DFT results

monoclinic Ca9CdO10 (C2/m, #12), substitutional indium on the cadmium site (In_Cd) by r2SCAN with HSE06 band edges → unpaired electron count at charge +1 0.00, unpaired electron count at charge 0 1, unpaired electron count at charge -1 0.00
tetragonal Hf3O8Si (I-42m, #121), hafnium vacancy defect (v_Hf), site 4d at 0 0.5 0.25 by r2SCAN with HSE06 band edges (remark: further charges may be stable) → unpaired electron count at charge +1 1, unpaired electron count at charge 0 0.00, unpaired electron count at charge -1 1, unpaired electron count at charge -3 1, unpaired electron count at charge -4 0.00